compound	space group	case	theory	result
GaAsO4	C2221	absolute temperature 300 K	r2SCAN meta-GGA	κ_L,a 5.1 W/(m K); lattice contribution to the b-axis thermal conductivity 5.5 W/(m K); κ_lat (c axis) 9.3 W/(m K)
SrMgAuGe2	I-4m2	-	r2SCAN meta-GGA	principal component of the electric field gradient at the gold site -5.63 ×10²¹ V/m²; EFG asymmetry parameter η at the Au site 0.00; abs(C_Q) for Au 74.5 MHz; max. NQR freq. (Au) 37.3 MHz